First-principles data

Hg3Zn3STe5 (P3m1) / PBEsol+D3(BJ) / average volume per atom 29 Å^3/atom
Ge1 Hf1 O8 Si1 W1 (Imm2) / PBEsol / average volume per atom 10 Å^3/atom
intermetallic AgCuAl₂ (P4mm), +1.5% strain applied along the [100] axis / EAM (force field) / average volume per atom 16 Å^3/atom
lead lanthanum niobium oxide Pb₂LaNbO₆ (Pmm2) / r2SCAN+rVV10 / average volume per atom 17 Å^3/atom
ordered Mo₀.₅W₀.₅ (P4/mmm) / PBEsol / average volume per atom 16 Å^3/atom
ordered AlP₀.₇₅As₀.₂₅ (P4̄m2), biaxial ε∥ = +1.5%, (001) plane / PET-OMat-S+D3(BJ) (machine-learned potential) / average volume per atom 21 Å^3/atom
tin zinc oxide SnZnO₂ (P4̄m2) / MACE-MPA-0 (machine-learned potential) (remark: doubtful: it relaxed to a cell whose proportions differ from the given one's by over 8%) / average volume per atom 16 Å^3/atom
tin nitride Sn₆N (P3̄1c) / rev-vdW-DF2 / average volume per atom 24 Å^3/atom